First-principles data

CsCl-type RuAl (single-crystalline, (110) top surface, in-plane current with I ⟂ [001], specularity parameter p = 0 at all surfaces) was studied in r²SCAN + a Boltzmann size-effect model (remark: not checked against measurements; its bulk resistivity comes from a calculation that missed its lab check), where its thin-film resistivity at 295 K (5 nm thick) equals 14.2 μΩ cm, its thin-film resistivity at 295 K (10 nm thick) equals 10.4 μΩ cm and its thin-film resistivity at 295 K (20 nm thick) equals 8.48 μΩ cm. hexagonal VB$_2$ ((10-10)-oriented single crystal, current direction [-12-10], completely diffuse boundary scattering at the surfaces) was studied in r²SCAN + a Boltzmann size-effect model (remark: not checked against measurements; its bulk resistivity comes from a calculation that missed its lab check), where its thin-film resistivity at 295 K (5 nm thick) equals 15.9 μΩ cm, its thin-film resistivity at 295 K (10 nm thick) equals 12.4 μΩ cm and its thin-film resistivity at 295 K (20 nm thick) equals 10.6 μΩ cm. hexagonal WC [P-6m2] (orientation-averaged, single crystal, diffuse surface scattering (p = 0)) was studied in r²SCAN + SOC + a Boltzmann size-effect model (remark: not checked against measurements; its bulk resistivity comes from a calculation that missed its lab check), where its thin-film resistivity at 295 K (5 nm thick) equals 44.5 μΩ cm, its thin-film resistivity at 295 K (10 nm thick) equals 31.0 μΩ cm, its thin-film resistivity at 295 K (20 nm thick) equals 23.3 μΩ cm and its thin-film resistivity at 295 K (50 nm thick) equals 18.3 μΩ cm. Within PBEsol + a Boltzmann size-effect model, OsSi [Pm-3m] (averaged over orientations, single crystal with fully diffuse surfaces) (remark: not checked against measurements; its bulk resistivity comes from a calculation that missed its lab check) is found to have a thin-film resistivity at 295 K (5 nm thick) of 18.3 μΩ cm, a thin-film resistivity at 295 K (10 nm thick) of 12.0 μΩ cm, a thin-film resistivity at 295 K (20 nm thick) of 8.42 μΩ cm and a thin-film resistivity at 295 K (50 nm thick) of 5.94 μΩ cm. cubic Li$_2$MgIn [Fm-3m] ((111)-oriented single crystal, current direction [10-1], completely diffuse boundary scattering at the surfaces) was studied in r²SCAN + a Boltzmann size-effect model (remark: not checked against measurements; its bulk resistivity comes from a calculation that missed its lab check), where its thin-film resistivity at 295 K (5 nm thick) equals 21.8 μΩ cm, its thin-film resistivity at 295 K (10 nm thick) equals 15.4 μΩ cm and its thin-film resistivity at 295 K (20 nm thick) equals 11.9 μΩ cm. Within r²SCAN + a Boltzmann size-effect model, L12 ZrIr3 [Pm-3m] ((001) top surface, current along [100], single crystal with fully diffuse surfaces) (remark: not checked against measurements; its bulk resistivity comes from a calculation that missed its lab check) is found to have a thin-film resistivity at 295 K (5 nm thick) of 17.8 μΩ cm, a thin-film resistivity at 295 K (10 nm thick) of 13.6 μΩ cm and a thin-film resistivity at 295 K (20 nm thick) of 11.4 μΩ cm. Within PBEsol + a Boltzmann size-effect model, LiIrAl2 [Fm-3m] (averaged over orientations, single crystal with fully diffuse surfaces) (remark: not checked against measurements; its bulk resistivity comes from a calculation that missed its lab check) is found to have a thin-film resistivity at 295 K (5 nm thick) of 17.7 μΩ cm, a thin-film resistivity at 295 K (10 nm thick) of 13.7 μΩ cm, a thin-film resistivity at 295 K (20 nm thick) of 11.5 μΩ cm and a thin-film resistivity at 295 K (50 nm thick) of 10.2 μΩ cm. CaZn2Al2 [I4/mmm] (averaged over orientations, single crystal with fully diffuse surfaces) was studied in r²SCAN + a Boltzmann size-effect model (remark: not checked against measurements; its bulk resistivity comes from a calculation that missed its lab check), where its thin-film resistivity at 295 K (5 nm thick) equals 19.7 μΩ cm, its thin-film resistivity at 295 K (10 nm thick) equals 14.4 μΩ cm, its thin-film resistivity at 295 K (20 nm thick) equals 11.5 μΩ cm and its thin-film resistivity at 295 K (50 nm thick) equals 9.72 μΩ cm. HfRuP [P-62m] ((10-11) top surface, current along [-12-10], single crystal with fully diffuse surfaces) was studied in PBEsol + a Boltzmann size-effect model (remark: not checked against measurements; its bulk resistivity comes from a calculation that missed its lab check; the lattice has imaginary phonons at 295 K in one or more functionals; the mean free path is too short for Boltzmann transport to be reliable), where its thin-film resistivity at 295 K (5 nm thick) equals 469 μΩ cm, its thin-film resistivity at 295 K (10 nm thick) equals 445 μΩ cm and its thin-film resistivity at 295 K (20 nm thick) equals 434 μΩ cm. CrB-type ZrSi (single-crystalline, (010) top surface, in-plane current with I ⟂ [001], specularity parameter p = 0 at all surfaces) was studied in r²SCAN + a Boltzmann size-effect model (remark: not checked against measurements; its bulk resistivity comes from a calculation that missed its lab check), where its thin-film resistivity at 295 K (5 nm thick) equals 33.4 μΩ cm, its thin-film resistivity at 295 K (10 nm thick) equals 24.6 μΩ cm and its thin-film resistivity at 295 K (20 nm thick) equals 19.6 μΩ cm. Within r²SCAN + a Boltzmann size-effect model, ScGe2 [Cmcm] ((100) top surface, current along [001], single crystal with fully diffuse surfaces) (remark: not checked against measurements; its bulk resistivity comes from a calculation that missed its lab check) is found to have a thin-film resistivity at 295 K (5 nm thick) of 23.6 μΩ cm, a thin-film resistivity at 295 K (10 nm thick) of 18.4 μΩ cm and a thin-film resistivity at 295 K (20 nm thick) of 15.8 μΩ cm. Within RPBE + a Boltzmann size-effect model, orthorhombic Mg$_2$Cu [Fddd] (orientation-averaged, single crystal, totally diffuse boundaries (p = 0), shortest axis a, longest c) (remark: not checked against measurements; its bulk resistivity comes from a calculation that missed its lab check) is found to have a thin-film resistivity at 295 K (5 nm thick) of 18.4 μΩ cm, a thin-film resistivity at 295 K (10 nm thick) of 12.8 μΩ cm, a thin-film resistivity at 295 K (20 nm thick) of 9.65 μΩ cm and a thin-film resistivity at 295 K (50 nm thick) of 7.60 μΩ cm. Within r²SCAN + a Boltzmann size-effect model, CsCl-type RhZn (single-crystalline, (111) top surface, in-plane current with I ⟂ [10-1], specularity parameter p = 0 at all surfaces) (remark: not checked against measurements; its bulk resistivity comes from a calculation that missed its lab check) is found to have a thin-film resistivity at 295 K (5 nm thick) of 10.6 μΩ cm, a thin-film resistivity at 295 K (10 nm thick) of 7.71 μΩ cm and a thin-film resistivity at 295 K (20 nm thick) of 6.08 μΩ cm. Within r²SCAN + a Boltzmann size-effect model, LuGa3 [Pm-3m] ((111) top surface, current in that plane and perpendicular to [10-1], single crystal with fully diffuse surfaces) (remark: not checked against measurements; its bulk resistivity comes from a calculation that missed its lab check) is found to have a thin-film resistivity at 295 K (5 nm thick) of 20.1 μΩ cm, a thin-film resistivity at 295 K (10 nm thick) of 16.5 μΩ cm and a thin-film resistivity at 295 K (20 nm thick) of 14.5 μΩ cm. Within r²SCAN + a Boltzmann size-effect model, L12 Al3Lu [Pm-3m] (averaged over orientations, single crystal with fully diffuse surfaces) (remark: not checked against measurements; its bulk resistivity comes from a calculation that missed its lab check) is found to have a thin-film resistivity at 295 K (5 nm thick) of 18.5 μΩ cm, a thin-film resistivity at 295 K (10 nm thick) of 13.0 μΩ cm, a thin-film resistivity at 295 K (20 nm thick) of 9.94 μΩ cm and a thin-film resistivity at 295 K (50 nm thick) of 7.97 μΩ cm. Within r²SCAN + a Boltzmann size-effect model, orthorhombic V$_3$B$_4$ [Immm] ((100)-oriented single crystal, current direction [010], completely diffuse boundary scattering at the surfaces) (remark: not checked against measurements; its bulk resistivity comes from a calculation that missed its lab check) is found to have a thin-film resistivity at 295 K (5 nm thick) of 23.9 μΩ cm, a thin-film resistivity at 295 K (10 nm thick) of 17.6 μΩ cm and a thin-film resistivity at 295 K (20 nm thick) of 14.2 μΩ cm. Within r²SCAN + SOC + a Boltzmann size-effect model, WAlB MAB phase (orientation-averaged, single crystal, diffuse surface scattering (p = 0)) (remark: not checked against measurements; its bulk resistivity comes from a calculation that missed its lab check) is found to have a thin-film resistivity at 295 K (5 nm thick) of 73.6 μΩ cm, a thin-film resistivity at 295 K (10 nm thick) of 55.4 μΩ cm, a thin-film resistivity at 295 K (20 nm thick) of 45.5 μΩ cm and a thin-film resistivity at 295 K (50 nm thick) of 39.4 μΩ cm. Within r²SCAN + a Boltzmann size-effect model, C49 HfSi2 [Cmcm] ((111) top surface, current along [10-1], single crystal with fully diffuse surfaces) (remark: not checked against measurements; its bulk resistivity comes from a calculation that missed its lab check) is found to have a thin-film resistivity at 295 K (5 nm thick) of 29.6 μΩ cm, a thin-film resistivity at 295 K (10 nm thick) of 21.5 μΩ cm and a thin-film resistivity at 295 K (20 nm thick) of 17.1 μΩ cm. cubic MgCuSn [F-43m] (orientation-averaged, single crystal, diffuse surface scattering (p = 0)) was studied in RPBE + a Boltzmann size-effect model (remark: not checked against measurements; its bulk resistivity comes from a calculation that missed its lab check), where its thin-film resistivity at 295 K (5 nm thick) equals 16.8 μΩ cm, its thin-film resistivity at 295 K (10 nm thick) equals 12.0 μΩ cm, its thin-film resistivity at 295 K (20 nm thick) equals 9.38 μΩ cm and its thin-film resistivity at 295 K (50 nm thick) equals 7.71 μΩ cm. Within r²SCAN + a Boltzmann size-effect model, Pt2Mo-type VNi2 [Immm] ((011) top surface, current along [100], single crystal with fully diffuse surfaces) (remark: not checked against measurements; its bulk resistivity comes from a calculation that missed its lab check) is found to have a thin-film resistivity at 295 K (5 nm thick) of 13.3 μΩ cm, a thin-film resistivity at 295 K (10 nm thick) of 11.2 μΩ cm and a thin-film resistivity at 295 K (20 nm thick) of 10.1 μΩ cm. Within r²SCAN + a Boltzmann size-effect model, hexagonal CaPt$_5$ [P6/mmm] ((10-10)-oriented single crystal, current direction [0001], completely diffuse boundary scattering at the surfaces) (remark: not checked against measurements; its bulk resistivity comes from a calculation that missed its lab check) is found to have a thin-film resistivity at 295 K (5 nm thick) of 17.2 μΩ cm, a thin-film resistivity at 295 K (10 nm thick) of 15.5 μΩ cm and a thin-film resistivity at 295 K (20 nm thick) of 14.5 μΩ cm. Ni3Sb [Pmmn] ((100) top surface, current along [001], single crystal with fully diffuse surfaces, with the a axis shorter than b) was studied in r²SCAN + a Boltzmann size-effect model (remark: not checked against measurements; its bulk resistivity comes from a calculation that missed its lab check), where its thin-film resistivity at 295 K (5 nm thick) equals 18.9 μΩ cm, its thin-film resistivity at 295 K (10 nm thick) equals 15.3 μΩ cm and its thin-film resistivity at 295 K (20 nm thick) equals 13.4 μΩ cm. 211 MAX phase Ta$_2$AlC (single-crystalline, (0001) top surface, in-plane current with I ⟂ [11-20], specularity parameter p = 0 at all surfaces) was studied in r²SCAN + a Boltzmann size-effect model (remark: not checked against measurements; its bulk resistivity comes from a calculation that missed its lab check), where its thin-film resistivity at 295 K (5 nm thick) equals 13.9 μΩ cm, its thin-film resistivity at 295 K (10 nm thick) equals 11.8 μΩ cm and its thin-film resistivity at 295 K (20 nm thick) equals 10.7 μΩ cm. D022 Al$_3$Ti [I4/mmm] ((110) surface orientation, in-plane transport direction orthogonal to [1-11], no grain boundaries, purely diffuse surface scattering, D0_22-ordered tetragonal phase) was studied in r²SCAN + a Boltzmann size-effect model (remark: not checked against measurements; its bulk resistivity comes from a calculation that missed its lab check), where its thin-film resistivity at 295 K (5 nm thick) equals 16.6 μΩ cm, its thin-film resistivity at 295 K (10 nm thick) equals 13.2 μΩ cm and its thin-film resistivity at 295 K (20 nm thick) equals 11.4 μΩ cm.